First-principles data

Crystal & Symmetry & Functional & Result \\
\hline
AgRuCoScSr & Pm, no. 6 & DFT (r2SCAN) & density 6.22 g/cm³; energy above competing phases 58 meV/atom; cohesive energy 4.22 eV/atom; states at Fermi level 0.70 per eV per atom \\
ZrAu₂PtO₅ & Pnma, no. 62 & r2SCAN+rVV10 & formation energy -1.45 eV/atom \\
Sr2Ge3O8 & C2/m & DFT (r2SCAN) & formation energy -2.31 eV/atom \\
(102)-oriented Mn₂Cr₃ surface & I4/mmm, no. 139 & r2SCAN+rVV10 & surface energy 2.24 J/m2 \\
AlGaNi₂S₅ & C2/m, no. 12 & r2SCAN+rVV10 & volume 16.5 Å³/atom \\
Li3AlF6 & Pna21 & G₀W₀@r2SCAN & calculated least direct gap by G0W0 with spin-orbit coupling 14.06 eV; calculated excess of the least direct gap over the band gap by G0W0 with spin-orbit coupling 0.00 eV \\
MgGeB₂O₆ & R3̄, no. 148 & AFQMC on cohesion (with the RPA's size correction) & cohesive energy by AFQMC 5.96 eV per atom; share of the cohesive energy that comes from correlation 31 % \\
Pd₂CuRb₂S₄ & Pm, no. 6 & r2SCAN+rVV10 & lead of parallel spins over the best other order -10 meV per magnetic atom \\
Mn3As & Pm-3n & DFT (r2SCAN) & largest atomic moment 3.41 μB; magnetisation 0.69 T; size of the spin polarisation at Fermi level 15 %; lead of parallel spins over the best other order -113 meV per magnetic atom \\
(102)-oriented CoYC surface & P4₂/mmc, no. 131 & DFT (r2SCAN) & work function 3.69 eV \\
ThCeO₄ & R3̄m, no. 166 & hybrid DFT (HSE06) & calculated band gap 3.53 eV \\
CuLa₂SrO₅ & P4/mmm, no. 123 & DFT (r2SCAN) & volume 14.9 Å³/atom \\